First-principles data

| crystal | case | theory | remark | computed ε̄_p(min) − EV of the in-gap Tl p level, minority spin [eV] | computed onset of the minority-spin Tl p-derived gap state above the VBM [eV] | computed maximum energy of the minority-spin Tl p-derived gap states above the VBM [eV] | occupancy of the minority-spin in-gap Tl p level [%] | Tl projection of the minority-spin Tl p-like in-gap band [%] |
|---|---|---|---|---|---|---|---|---|
| P63mc 4H-SiC with 1.56% substitution of C by Tl (7.6×10²⁰ cm⁻³) | r2SCAN cell dimensions of the dopant-free crystal, periodic neutral dopants, h site 4-fold coordinated by Si, local point group 3m, spin-orbit effects excluded | TASK on r²SCAN geometries | not checked against measurements; another form is close in energy, and other methods may prefer it | 1.78 | 1.38 | 2.18 | 66 | 32 |
| 4H-SiC (P63mc) with Tl on 2.78% of the C sites (1.3×10²¹ cm⁻³) | periodic array of neutral dopants, site beside 4 Si (hexagonal), at the undoped r2SCAN lattice, site symmetry 3m, no spin-orbit coupling | LAK on r²SCAN geometries | not checked against measurements; another form is close in energy, and other methods may prefer it | 1.89 | 1.33 | 2.64 | 69 | 31 |